Computed values

TASK run on Ca3S2Te (space group P-3m1), -1.5% isotropic strain within the (0001) plane finished: calculated smallest direct gap = 3.131 eV
r²SCAN run on Lu3GeS2 (space group P-3m1), lattice fixed to that of Sc3GeS2 finished: resistivity times mean free path, ρλ (along c) = 24.83 10⁻¹⁶ Ω m²
r2SCAN+D3(BJ) run on AgH2N (space group P-421m) finished: mean electron effective mass = 0.17 electron masses
HSE12 run on GaIrMgSr (space group R3m) finished: density of states within about 0.2 eV of the Fermi level = 0.492 states/eV per atom
HSE run on Cd5STe4 (space group Imm2) finished: formation energy = -0.62 eV per atom
OFR2 run on Be2Zn3SSe4 (space group R3m) finished: hole mass (harmonic mean over directions) = 0.415 m_e
r²SCAN run on SnRu2Ba (space group R-3m) finished: lowest optical phonon at the zone centre (negative if imaginary) = 43.60 cm⁻¹
rigid-ion Morse (force field) run on Sr4Ti3O10 (space group I4/mmm), -1% biaxial strain in the (001) plane finished: volume = 12.7 Å³ per atom
GGA-PBEsol run on TlMn2AgTe4 (space group I-42m) finished: mean electron effective mass = 0.61 electron masses
GGA-PBEsol run on Al3WNb2 (space group R-3m) finished: resistivity times mean free path, ρλ (in the basal plane) = 15.60 10⁻¹⁶ Ω m², resistivity times mean free path, ρλ (along c) = 11.69 10⁻¹⁶ Ω m², Poisson's ratio (Hill average) = 0.275, longitudinal speed of sound in a polycrystal = 6.239 km/s, transverse speed of sound in a polycrystal = 3.474 km/s, elastic Debye temperature = 457.1 K
LDA (VWN) run on BiLaSr2O6 (space group R-3) finished: calculated band gap = 2.44 eV
WC run on Li2NaRbS2 (space group P4mm) finished: mean electron effective mass = 0.34 electron masses
PBEsol+DMFT run on Sc2NbZn (space group P4/mmm), -1.2% biaxial strain in the (100) plane finished: largest lasting moment of a d shell in the paramagnet = 0.152 μB, largest instantaneous moment of a d shell = 1.800 μB, mass enhancement of the quasiparticles = 1.053
r2SCAN+D3(BJ)-ATM run on ZnSr2O2Br2 (space group C2/m) finished: static dielectric constant = 10.3
GGA-PBEsol run on B2NP (space group R3m), +3% isotropic strain within the (10-10) plane finished: calculated band gap = 0.00 eV
HSE run on AlScCs2Te4 (space group C2), +1% isotropic strain within the (001) plane finished: calculated smallest direct gap = 2.918 eV
HSE run on Au2Zr3Ti3 (space group R32), lattice fixed to that of Ti3Nb3Au2 finished: calculated band gap = 0.00 eV
GGA-PBEsol run on WSi (space group P213), on the lattice of CrSi finished: lowest optical phonon at the zone centre (negative if imaginary) = 146.7 cm⁻¹
GGA-PBEsol run on ZrCuZn2 (space group F-43m) finished: elastic constant C44 = 59.93 GPa, Drude plasma energy (mean over directions) = 5.242 eV, resistivity times mean free path, ρλ (mean over directions) = 12.16 10⁻¹⁶ Ω m², Poisson's ratio (Hill average) = 0.348, longitudinal speed of sound in a polycrystal = 4.809 km/s, transverse speed of sound in a polycrystal = 2.321 km/s
GGA-PBEsol run on NbRu (space group Pmmn) finished: density = 10.32 g/cm³, mean distance to the nearest neighbour = 2.643 Å, lattice constant a = 2.832 Å, lattice constant b = 4.606 Å, lattice constant c = 4.787 Å, mean distance from the Nb site to its 12 nearest neighbours = 2.821 Å
BEEF-vdW run on Ga2Cu2TiMg (space group P-3m1), lattice fixed to that of MgScCu2Ga2 finished: density of states within about 0.2 eV of the Fermi level = 0.377 states/eV per atom
GGA-PBEsol run on HgZnTe2 (space group P-4m2), -1.5% biaxial strain in the (001) plane finished: energy relative to the unstrained cell = 2.329 meV/atom, mean in-plane stress, positive in tension = -0.796 GPa
PET-MAD-S 1.6 (machine-learned potential) run on YLaMg (space group Cmcm) (remark: without LO-TO splitting) finished: highest zone-center phonon frequency = 205 cm⁻¹
SCAN run on Ag5Sr (space group F-43m) finished: density of states within about 0.2 eV of the Fermi level = 0.456 states/eV per atom